Task: estimate the PBEsol ΔSCF on r2SCAN+rVV10 geometries result for an O atom (in C4H11O2Si; bonded to H and Si; accepting an H bond from O, donating an H bond to O) of the adsorbed product of the step O-Si(nPr)(OMe)2* + H2O → O-Si(nPr)(OH)(OMe)* + MeOH (earlier: Si(nPr)(OMe)3 binds at O-H and loses OMe as MeOH) on am-SiO<sub>2</sub> with a surface OH concentration of 4.1 per nm² (adsorbate coverage of 0.69 per nm²) (remark: its lab check passed, but had no case like this; one small patch, and a learned potential made the glass; the surface is metastable, as it has a lower form; the product may have lower forms).
Answer: O 1s XPS binding energy referred to the vacuum level of the surface before adsorption and calibrated to a single measured peak 538.03 eV and O 1s BE shift from the substrate signal -0.13 eV

Task: estimate the HSE06 ΔSCF on r2SCAN+rVV10 geometries result for a surface O atom (bonded to S of the adsorbate; accepting an H bond from O; 0.9 Å above the adsorbate-free surface's top heavy atom) beside reacted SOCl2 (split into ClO2S (with O from the slab, on Hf) and Cl (on Hf)) on amorphous HfO2 with 6.7 OH per nm² (coverage 0.84 per nm²) (remark: its lab check passed, but had no case like this; one small patch, and a learned potential made the glass; other products may be lower).
Answer: O 1s XPS binding energy referred to the vacuum level of the surface before adsorption and calibrated to a single measured peak 536.39 eV and O 1s BE shift from the substrate signal 2.04 eV